First-principles data

When a surface O atom (bonded to 2 H and Al; donating an H bond to Cl, donating an H bond to O; level with the adsorbate-free surface's top heavy atom) beside reacted HfCl4 (split into Cl3Hf (on O) and Cl (with no bond to the surface)) on (3OH + H2O)/AlN(0001) with one adsorbate on each top-layer Al (coverage 1.00 per nm²) is calculated with HSE06 ΔSCF on r2SCAN+rVV10 geometries (remark: its lab check passed, but had no case like this; the slab has an unscreened polarization field; the surface is metastable, as it has a lower form; the slab's own field lowers the top's lines by roughly 0.55 eV against the substrate's; other products may be lower), the core-level O 1s binding energy (from the vacuum level of the adsorbate-free surface, calibrated to one measured line) is 537.66 eV. We ran scalar-relativistic r2SCAN on an isolated neutral He–Ru atom pair (lowest electronic state found, spin-unrestricted) and found that its net number of unpaired spins (0.07 Å apart) is 0.00, its net number of unpaired spins (0.1 Å apart) is 0.00, its net number of unpaired spins (0.125 Å apart) is 2, its net number of unpaired spins (0.15 Å apart) is 2, its net number of unpaired spins (0.25 Å apart) is 2 and its net number of unpaired spins (0.3 Å apart) is 2. When the reaction Si3H8(g) → Si3H7* + H* (dissociative adsorption) at neighbouring atoms of two dimers in one row (bare Si and bare Si) on clean Si(001)-2×1 (2.36 nm² cell) is calculated with transition-state theory on r2SCAN+rVV10 (remark: this method missed its lab check on barriers), the log10 of the rate constant of crossing the barrier in s⁻¹ (from the adsorbed state, 800 °C) is 10.9 and the log10 of the rate constant of crossing the barrier in s⁻¹ (from the adsorbed state, 1000 °C) is 11.1. When the gas-phase reaction AlH2(NEt2) → AlH + HNEt2 is calculated with PBE0-D3(BJ) (remark: not checked against measurements), the activation enthalpy at 298 K (one step) is 264.3 kJ/mol and the activation entropy at 298 K and 1 bar (one step) is 5 J/(mol K). When La in place of Hf paired with a vacancy of O at the 180° domain wall on (010) in polar orthorhombic (Pca21) HfO2 (with the tetragonal pattern reversed and the polar layers in register, which is locally Pbca, charge +1, defect at (0, 0, 0) and (0.25, -0.25, 0.25) of the non-polar parent's cell, 3-fold O site, one defect per 53 Å² of wall) is calculated with PBEsol on r2SCAN+rVV10 geometries (remark: not checked against measurements; the defect's form is only metastable; uncorrected for its images' field, which can attract the wall), the binding energy to the wall (positive if they attract) is 0.064 eV and the size of its energy difference between the two domains is 0.001 eV. We ran DFT-HSE06 on a phosphorus interstitial defect (P_i) in cubic zinc selenide (remark: a lower state may be missing; a charge may not be stable; the host's gap may be too narrow; this method missed its lab check) and found that its transition level above valence band (+3/+1) is 0.25 eV, its transition level below conduction band (+3/+1) is 2.17 eV, its transition level above valence band (+1/0) is 1.34 eV, its transition level below conduction band (+1/0) is 1.08 eV, its transition level above valence band (0/-1) is 1.49 eV and its transition level below conduction band (0/-1) is 0.93 eV. We ran RPBE//r2SCAN+rVV10 on the reaction 1/2 F2(g) → F(surface) on F-covered Cu(110) at a coverage of 8.4 F atoms/nm², starting from the clean surface (0.72 nm² cell) (remark: r2SCAN+rVV10 missed its lab check) and found that its mean reaction energy (from zero up to this coverage) is -2.60 eV and its mean reaction energy (from 5.6 per nm² up to this coverage) is -2.15 eV. We ran DFT-r2SCAN on an O vacancy near the interface of HfO2 on SiO2 on Si(001) (0.3 Å into the Si from interface 1, the upper (001) face of Si against SiO2, total charge 0, reaction: among the atoms of Si-Si + HCl, a step that breaks Si-Si, Hf-Cl and O-H and forms Si-H, Si-Cl and Si-H) (remark: one path at one site in one model; a more direct path may be much lower; an end point may not be fully relaxed; more than one step, with one saddle converged; the path dips below its end; only H's modes are counted; not checked against measurements) and found that its zero-point correction to the forward barrier (with hydrogen) is -0.145 eV, its zero-point correction to the forward barrier (with deuterium) is -0.102 eV, its zero-point correction to the reverse barrier (with hydrogen) is -0.074 eV, its zero-point correction to the reverse barrier (with deuterium) is -0.052 eV, its zero-point correction to the reaction energy (with hydrogen) is -0.071 eV and its zero-point correction to the reaction energy (with deuterium) is -0.050 eV. When the gas-phase reaction ScCl3(SMe2) → ScCl3 + Me2S is calculated with PBE0-D3(BJ) (remark: not checked against measurements), the bond dissociation enthalpy at 298 K is 132.3 kJ/mol and the reaction entropy at 298 K and 1 bar is 151 J/(mol K). We ran ωB97M-V//ωB97X-D3(BJ) on the gas-phase dissociative ionization e⁻ + VO(OMe)3 → V(OMe)3 + O⁺ + 2 e⁻ (remark: not checked against measurements) and found that its thermochemical threshold energy at 0 K is 19.59 eV. When an In atom (neighbours O at 2.09, 2.18, 2.22, 2.22, 2.22 and 2.41 Å; nearest metal Ga at 3.26 Å; 6.27 Å from the defect) at an O vacancy holding one H (charge 0; as H on metal; the missing O was bonded to 1 In, 1 Ga and 1 Zn; nearest metals Zn at 1.9 Å, Ga at 1.9 Å, In at 2.2 Å, Ga at 3.3 Å and Ga at 3.8 Å) in amorphous In-Ga-Zn-O (In:Ga:Zn = 3:2:1) is calculated with DFT-r2SCAN (remark: not checked against measurements; a learned potential made the glass; this method's Ga and In couplings were 30 to 70% too small in two measured radicals; the isotropic part lacks core polarization; this form is never the stable one in HSE06), the isotropic ¹¹⁵In hyperfine coupling is 107 MHz, the principal ¹¹⁵In hyperfine value (smallest in size) is 103 MHz, the principal ¹¹⁵In hyperfine value (middle in size) is 104 MHz and the principal ¹¹⁵In hyperfine value (largest in size) is 113 MHz. When the gas-phase ion-pair formation e⁻ + Ga(SiMe3)Cl2 → GaCl2⁻ + SiMe3⁺ + e⁻ is calculated with ωB97M-V//ωB97X-D3(BJ) (remark: not checked against measurements), the thermochemical threshold energy at 0 K is 6.12 eV. When a free-standing (010) film of 10 cation layers cut from β (C2/m) Ga2O3 (indexed on a 12.2 × 3.0 × 5.8 Å cell, with 3 × (O replaced by 2 F) on each face per 69 Å² cell) is calculated with LDA on r2SCAN+rVV10 geometries (remark: not checked against measurements), the surface energy (mean of both faces, relative to the crystal and free HF and H2O at 0 K) is 0.25 J/m², the energy relative to the bulk β (C2/m) phase and free HF and H2O at 0 K is 54.1 meV per cation, the energy change from the bare film (per O replaced by 2 F, taking up HF and giving off H2O, negative if favorable) is -1.967 eV and the magnitude of the difference between its faces' vacuum levels is 0.00 eV. We ran DFT-r2SCAN on wurtzite AlN with Be on 12.5% of the cation sites and Ti on 12.5% of the cation sites (stress-free, one quasi-random Al36Be6Ti6N48 cell) (remark: the same calculation in r2SCAN+rVV10 missed its lab check) and found that its electromechanical coupling kt² is 11.4 %. We ran r2SCAN ΔSCF on B on Si's site next to N on C's site in 4H-SiC (space group P63mc) (4H polytype, charge 0, on the Si site with 4 C at 1.89 to 1.90 Å and the C site with 4 Si at 1.88 to 1.90 Å, atom: N with 3 Si at 1.80 Å, part of the defect) (remark: such values missed their lab check) and found that its core-level N 1s binding-energy shift (relative to N on C's site at charge +1) is -1.67 eV, its initial-state part of the N 1s shift (relative to N on C's site at charge +1) is -1.73 eV and its final-state (screening) part of the N 1s shift (relative to N on C's site at charge +1) is 0.06 eV. We ran LAK on r2SCAN geometries on an O atom (bonded to 2 In and 2 Zn; 2.69 Å from the defect) at interstitial H (charge +1; as a hydroxyl; nearest metals Zn at 2.5 Å, Zn at 2.5 Å, In at 2.8 Å, In at 2.9 Å and In at 3.1 Å) in a-In-Zn-O (cation ratio In:Zn = 1:1) (remark: such values missed their lab check; a learned potential made the glass) and found that its quadrupole coupling C_Q of ¹⁷O is 3.37 MHz. We ran LAK on r2SCAN geometries on a Ga atom (bonded to 5 O at 1.92 to 2.04 Å) in a-InGaZnO4 model prepared by cooling at 270 K/ps (defect-free, quenched sample 7) (remark: such values missed their lab check; a learned potential made the glass) and found that its quadrupole coupling C_Q of ⁷¹Ga is 16.1 MHz. When one H2 molecule on free-standing monolayer h-BN with a four-atom hole (one N and its three neighbours) whose 6 rim atoms each carry one H is calculated with RPBE-D3(0) on r2SCAN+rVV10 geometries (remark: r2SCAN+rVV10 missed its lab check on the few such cases measured; partly strain, at r2SCAN+rVV10's lattice constant), the energy relative to the free gas (at the transition state for passing through) is 0.39 eV and the barrier to pass through the sheet from its physisorption well is 0.47 eV. We ran LAK ΔSCF on r2SCAN geometries on an O atom (bonded to 1 Al at 2.14 Å, 2 Ti at 2.19 to 2.42 Å and 2 Hf at 2.20 to 2.32 Å; bonded to the added Al; 1.4 Å outside the electrode's outer plane that the polarization points towards) at Al on Ti's site (in the electrode's outer plane that the polarization points towards) in a stack of orthorhombic Hf0.5Zr0.5O2 slab between the (111) surfaces of two TiN electrodes, with a further 5.6 O atoms per square nanometre (remark: atoms' shifts narrowly missed their lab check; one small model of the interface; the oxide has a head-to-head domain wall; the shift's zero is unsure by a few tenths of an eV) and found that its core-level O 1s binding-energy shift (relative to the mean line 3 to 5.5 Å from the metal in the orthorhombic Hf0.5Zr0.5O2 without the defect) is 0.18 eV. When a surface Al atom (bonded to 6 Ru and 4 Al, and to Cl of the adsorbate; 0.1 Å below the adsorbate-free surface's top heavy atom) beside intact adsorbed WCl6 on clean RuAl(110) surface (coverage 1.00 per nm²) is calculated with RPBE ΔSCF on r2SCAN+rVV10 geometries (remark: its lab check passed, but had no case like this; at best metastable, as a reacted form is lower), the core-level Al 2p3/2 binding-energy shift (relative to the substrate's own line) is 0.55 eV. We ran RPBE-D3//r2SCAN+rVV10 on SiMe3Cl adsorbed on bare Ge(100), with buckled dimers (p(2×2)) (coverage 0.78 per nm², intact) (remark: the same calculation in r2SCAN+rVV10 missed its lab check) and found that its adsorption energy (negative if bound) is -0.41 eV. We ran ωB97M-V/C-PCM//B3LYP-D4 on F⁻-induced Si–N bond scission in Si(NH2)2(OH)-N(SiH3)2 (a cluster representing silicon nitride) in water (3 further explicit waters, etchant at 1 mol/L, associative path) (remark: this method missed its lab check; the change with temperature is unreliable; ωB97M-V's Si-N barriers are far below those from measured etch rates) and found that its log10 of the Eyring rate per bond in s⁻¹ (80 °C, 1 mol/L of etchant) is -1.2. We ran PBEsol on r2SCAN geometries on Cu on N's site in WN (space group Pm-3m) (remark: not checked against measurements) and found that its solution energy (against bulk Cu and N2) is 3.44 eV. When an antiparallel bilayer of SnS2 on GaS sliding from AbbA BaC to AbbA CbA stacking (sites lettered from the bottom, anions in capitals, strained to a common lattice) is calculated with r2SCAN+rVV10 (remark: not checked against measurements), the lattice constant is 3.612 Å, the biaxial strain of the GaS layer is 1.01 %, the biaxial strain of the SnS2 layer is -1.17 %, the change in the electrostatic potential step (vacuum above minus below) is 12.5 mV, the switchable 2D polarization (half the magnitude of the change in the vertical dipole per area) is 0.055 pC/m and the interlayer binding energy (in AbbA BaC stacking) is 15.42 meV/Å². We ran DFT-r2SCAN on an O atom (bonded to 3 Ga; 1.86 Å from the defect) at an O vacancy holding two H (charge +2; as one H on metal and a hydroxyl; the missing O was bonded to 3 Ga; nearest metals Ga at 2.0 Å, Ga at 2.2 Å, Ga at 2.6 Å, Ga at 3.2 Å and Ga at 3.4 Å) in a-In-Ga-O (cation ratio In:Ga = 1:5) (remark: not checked against measurements; a learned potential made the glass; without the cell's charged background, about 0.2 eV higher per unit of positive charge; with the core hole its sign may differ) and found that its initial-state O 1s binding-energy shift (relative to its element's mean in the defect-free film) is -0.05 eV and its initial-state O 1s binding-energy shift (relative to the same atom without the defect) is 0.31 eV. We ran PW6B95-D3(BJ)//ωB97X-D3(BJ) on the reactant complex of the gas-phase reaction Hf(CH3O)3Cp + HOSiH2OSiH2OH → Hf(OSiH2OSiH2OH)(CH3O)2Cp + CH3OH (singlet; path: direct proton transfer from the second OH; second reactant: a molecular model of a pair of neighbouring silanols; surface modeled: silica) (remark: not checked against measurements) and found that its enthalpy at 298 K relative to the separated reactants is -63.8 kJ/mol. When Al8Mo3 (space group C2/m) (0.2 at.% excess Mo, cell with β = 101°) is calculated with RPBE + transition-state theory with r2SCAN vibrations (remark: the same calculation in r2SCAN missed its lab check on diffusion in compounds; a lower path may exist), the Arrhenius activation energy at 300 °C of the net-transport (not tracer) diffusivity of Al (along a) is 2.51 eV, the log10 of the net-transport (not tracer) diffusivity of Al in cm²/s at 100 °C (along a) is -35.5, the log10 of the net-transport (not tracer) diffusivity of Al in cm²/s at 300 °C (along a) is -23.7 and the log10 of the net-transport (not tracer) diffusivity of Al in cm²/s at 400 °C (along a) is -20.4. We ran HSE06 ΔSCF on r2SCAN+rVV10 geometries on an O atom (bonded to C, and to Hf of the surface) of intact adsorbed HCOOH on bare monoclinic HfO2(-111) (coverage 0.76 per nm²) (remark: not checked against measurements; at best metastable, as a reacted form is lower) and found that its core-level O 1s binding-energy shift (relative to O bonded to C in gaseous HCOOH) is -2.55 eV. When an isolated neutral Ga–Ba atom pair (lowest electronic state found, spin-unrestricted) is calculated with scalar-relativistic ωB97M-V (remark: unlike r2SCAN's), the net number of unpaired spins (0.6 Å apart) is 1 and the net number of unpaired spins (0.8 Å apart) is 1. When the reaction P=O + NH3 → P(NH2)-OH of one molecule with one P=O bond in phosphosilicate glass with one P to eight Si (modelled as Si32P4O74) (at one 1.45 Å bond picked as typical, with the attacked P bonded to 4 O, and the double bond's O to 1 P, in the product) is calculated with r2SCAN+rVV10 (remark: the glass is a bond-switching model; other bonds change too), the Bader charge of the attacked P is 3.72 e, the Bader charge of the double bond's O is -1.38 e, the Bader charge of the molecule's N is -1.55 e and the Bader charge of the transferred H is 0.65 e. We ran transition-state theory on rev-vdW-DF2//r2SCAN+rVV10 on the etch step Cl2(g) → Cl (held as an anion, near the surface but with no covalent bond to it) + Cl (on the site's own Si and its neighbour Ge), with the surface's Si-Ge parted (the first reaction of Cl2 near the Si-Si back bond of (*Ge)(*GeCl)(*Si)SiCl) on Si0.5Ge0.5(100)-(2×1), with one Cl on each dimer atom (1.22 nm² cell) (remark: r2SCAN+rVV10 missed its lab check on barriers; another bond may react more easily; one random arrangement of the alloy) and found that its log10 of the rate of crossing the barrier in s⁻¹ (from the gas at 1 Torr, per free site, 25 °C) is -2.5, its log10 of the rate of crossing the barrier in s⁻¹ (from the gas at 1 Torr, per free site, 250 °C) is -0.4, its log10 of the rate of crossing the barrier in s⁻¹ (from the gas at 1 Torr, per free site, 600 °C) is 0.9, its log10 of the rate constant of crossing the barrier in s⁻¹ (from the adsorbed state, 25 °C) is 4.4 and its log10 of the rate constant of crossing the barrier in s⁻¹ (from the adsorbed state, 250 °C) is 7.6. When HF-induced splitting of In(OH)2(H2O)-NHIn(OH)2(H2O) (InN model cluster) at its In–N bond under aqueous conditions (3 further explicit waters, etchant at 1 mol/L, a path on which the metal first binds the new group) is calculated with r2SCAN-D4/SMD//B3LYP-D4 (remark: this method missed its lab check; the change with temperature is unreliable; the metal has fewer neighbors than in many solids, so may react far more easily than its film; the metal may hold too few waters; ωB97M-V's barriers on metals are below measured ones; forms with a further bridge, which can be much lower, were left out), the log10 of the Eyring rate per bond in s⁻¹ (80 °C, 1 mol/L of etchant) is 1.9.